We ran r2SCAN on a random solid solution of Rh0.5Co1.5MnGe in Fm-3m, #225 and found that its ΔE_mix is 7.5 meV/atom, its interaction parameter of mixing Ω_mix is 0.080 eV per shared site, its net spin magnetic moment per atom is 1.26 μB per atom, its crystallographic density Dx is 9.15 g/cc and its (V − V_Vegard)/V_Vegard is 0.9 %.
When a random solid solution of Sr0.514Sn0.486Te in Fm-3m, #225 is calculated with r2SCAN+rVV10, the ΔE_mix is 40.1 meV/atom, the interaction parameter of mixing Ω_mix is 0.321 eV per shared site, the crystallographic density Dx is 5.50 g/cc and the (V − V_Vegard)/V_Vegard is 1.2 %.
We ran r2SCAN on a random solid solution of Sc0.5Ru0.5Al in Pm-3m, #221 (remark: The cell didn't keep the structure that is given, since its atoms moved up to 1.5 Å from their sites and it was strained by 7%, so its values are those of a distorted form) and found that its ΔE_mix is 36.1 meV/atom, its interaction parameter of mixing Ω_mix is 0.289 eV per shared site, its crystallographic density Dx is 5.12 g/cc and its (V − V_Vegard)/V_Vegard is 2.0 %.
When a random solid solution of Y0.25Gd0.75VO3 in Pnma, #62 is calculated with r2SCAN+U, the ΔE_mix is 0.6 meV/atom, the interaction parameter of mixing Ω_mix is 0.015 eV per shared site, the net spin magnetic moment per atom is 0.65 μB per atom, the crystallographic density Dx is 6.92 g/cc and the (V − V_Vegard)/V_Vegard is 0.0 %.
When a random solid solution of Ti1.5Fe0.5O3 in R-3c, #167 is calculated with r2SCAN+U, the ΔE_mix is -69.2 meV/atom, the interaction parameter of mixing Ω_mix is -0.922 eV per shared site, the crystallographic density Dx is 4.59 g/cc and the (V − V_Vegard)/V_Vegard is 0.3 %.
When a random alloy of Cu2ZrIn0.75Al0.25 in Fm-3m is calculated with r2SCAN, the ΔE_mix is 0.3 meV/atom, the interaction parameter of mixing Ω_mix is 0.007 eV per shared site, the crystallographic density Dx is 8.10 g/cc and the (V − V_Vegard)/V_Vegard is 0.1 %.
We ran r2SCAN on a random solid solution of ZrCo0.25Fe0.75Si in Pnma, #62 and found that its ΔE_mix is 21.8 meV/atom, its interaction parameter of mixing Ω_mix is 0.348 eV per shared site, its net spin magnetic moment per atom is 0.58 μB per atom, its crystallographic density Dx is 6.37 g/cc and its (V − V_Vegard)/V_Vegard is 0.1 %.
We ran r2SCAN on a random solid solution of Fe0.25Ga0.75N in F-43m, #216 and found that its ΔE_mix is 54.2 meV/atom, its interaction parameter of mixing Ω_mix is 0.578 eV per shared site, its crystallographic density Dx is 5.84 g/cc and its (V − V_Vegard)/V_Vegard is 1.3 %.
When a random solid solution of Ir0.367Si0.633C in F-43m, #216 is calculated with r2SCAN, the ΔE_mix is 250.6 meV/atom, the interaction parameter of mixing Ω_mix is 2.158 eV per shared site, the crystallographic density Dx is 7.48 g/cc and the (V − V_Vegard)/V_Vegard is 1.4 %.
We ran r2SCAN on a random solid solution of MnPd0.25Ir0.75 in P4/mmm, #123 and found that its ΔE_mix is 40.5 meV/atom, its interaction parameter of mixing Ω_mix is 0.432 eV per shared site, its net spin magnetic moment per atom is 0.00 μB per atom, its crystallographic density Dx is 13.52 g/cc and its (V − V_Vegard)/V_Vegard is 0.2 %.
We ran r2SCAN on a random solid solution of TiB0.5Si0.5 in Pnma, #62 and found that its ΔE_mix is 94.7 meV/atom, its interaction parameter of mixing Ω_mix is 0.757 eV per shared site, its crystallographic density Dx is 4.40 g/cc and its (V − V_Vegard)/V_Vegard is 1.0 %.
We ran r2SCAN on a random solid solution of Zn0.369Mg0.631O in Fm-3m, #225 and found that its ΔE_mix is -2.7 meV/atom, its interaction parameter of mixing Ω_mix is -0.023 eV per shared site, its crystallographic density Dx is 4.87 g/cc and its (V − V_Vegard)/V_Vegard is 0.1 %.
When a random alloy of Y1.25Sc0.75O3 in Ia-3 is calculated with r2SCAN, the ΔE_mix is 28.8 meV/atom, the interaction parameter of mixing Ω_mix is 0.308 eV per shared site, the crystallographic density Dx is 4.66 g/cc and the (V − V_Vegard)/V_Vegard is 0.1 %.
When a random solid solution of Bi2S1.125Se1.875 in P1, #1 is calculated with r2SCAN+rVV10 (remark: The cell didn't keep the structure that is given, since its atoms moved up to 1.1 Å from their sites, so its values are those of a distorted form; The semilocal gap was 0.17 eV narrower at other k-points than at the end members' valleys, so the gap is too wide by about that), the ΔE_mix is 11.0 meV/atom, the interaction parameter of mixing Ω_mix is 0.078 eV per shared site, the crystallographic density Dx is 6.92 g/cc and the (V − V_Vegard)/V_Vegard is 6.4 %.
When a random solid solution of Lu2Ru0.5Sn1.5O7 in Fd-3m, #227 is calculated with r2SCAN, the ΔE_mix is 5.7 meV/atom, the interaction parameter of mixing Ω_mix is 0.168 eV per shared site, the crystallographic density Dx is 8.55 g/cc and the (V − V_Vegard)/V_Vegard is 0.0 %.
When a random solid solution of AlP0.255Sb0.745 in F-43m, #216 is calculated with r2SCAN+rVV10, the ΔE_mix is 39.4 meV/atom, the interaction parameter of mixing Ω_mix is 0.416 eV per shared site, the crystallographic density Dx is 3.91 g/cc and the (V − V_Vegard)/V_Vegard is -0.5 %.